Computed values

At the ωB97M-V/C-PCM//B3LYP-D4 level, H₃O⁺-mediated hydrolytic rupture of the Nb–N bond of the oxidized niobium nitride surface model NbO(OH)₂-NHNbO(OH)₂ in aqueous acid (1 M etchant, +3 explicit H2O, hydrolytic cleavage) (remark: this method missed its lab check; includes the metal's uptake of water; the metal may hold too few waters; forms with a further bridge, which can be much lower, were left out) shows a Gibbs energy of the reactant complex relative to the separated reactants (25 °C) of -74.0 kJ/mol and a Gibbs energy of the product complex relative to the separated reactants (25 °C) of -75.0 kJ/mol. At the ωB97M-V/SMD//B3LYP-D4 level, Si–C scission (cluster: Si(OH)₃-CH₃, model for: low-k OSG, etchant: aq. OH⁻) (3 extra explicit H2O, [etchant] = 1 M, associative pathway) (remark: this method missed its lab check) shows a Gibbs energy of the reactant complex relative to the separated reactants (25 °C) of 0.1 kJ/mol, a Gibbs energy of the first transition state relative to the separated reactants (Si-O forms, 25 °C) of 50.7 kJ/mol, a Gibbs energy of the intermediate relative to the separated reactants (adduct, 25 °C) of 36.7 kJ/mol, a Gibbs energy of the second transition state relative to the separated reactants (Si-C breaks and H transfer, 25 °C) of 123.7 kJ/mol and a Gibbs energy of the product complex relative to the separated reactants (25 °C) of -99.9 kJ/mol. At the DLPNO-CCSD(T)/CBS//B3LYP-D4 plus ωB97M-V/SMD solvation level, aqueous-phase Si–N bond breaking by HF in silicon nitride modeled by the Si(NH₂)₂F-NHSiH₃ cluster (3 extra explicit H2O, [etchant] = 1 M, associative pathway) (remark: this method missed its lab check) shows a Gibbs energy of the reactant complex relative to the separated reactants (25 °C) of 25.1 kJ/mol, a Gibbs energy of the first transition state relative to the separated reactants (Si-F forms, 25 °C) of 32.2 kJ/mol, a Gibbs energy of the first intermediate relative to the separated reactants (adduct, 25 °C) of -48.4 kJ/mol, a Gibbs energy of the second transition state relative to the separated reactants (Si-O forms, 25 °C) of 11.5 kJ/mol, a Gibbs energy of the second intermediate relative to the separated reactants (adduct, 25 °C) of 9.3 kJ/mol and a Gibbs energy of the third transition state relative to the separated reactants (3 H transfers, 25 °C) of 15.9 kJ/mol. At the r²SCAN-D4/SMD//B3LYP-D4 level, F⁻-induced Si–Si bond scission in the silicon model cluster SiH₂(SiH₃)–SiH₃ in water (1 further explicit water, etchant at 1 mol/L, associative path) (remark: this method missed its lab check; with so few waters the separated reactants lie too high, so the etchant seems too reactive) shows a Gibbs energy of the reactant complex relative to the separated reactants (25 °C) of 17.4 kJ/mol, a Gibbs energy of the first transition state relative to the separated reactants (Si-F forms, 25 °C) of 23.2 kJ/mol, a Gibbs energy of the first intermediate relative to the separated reactants (adduct, 25 °C) of 11.6 kJ/mol, a Gibbs energy of the second transition state relative to the separated reactants (Si-Si breaks, 25 °C) of 60.7 kJ/mol, a Gibbs energy of the second intermediate relative to the separated reactants (with the bond broken and a new group on the center, 25 °C) of 54.6 kJ/mol and a Gibbs energy of the third intermediate relative to the separated reactants (with the bond broken and a new group on the center, 25 °C) of 56.8 kJ/mol.